First-principles data

At the mBEEF level, SnPdF6 (R-3) shows a DOS within ~0.2 eV of E_F of 0.795 states/eV per atom.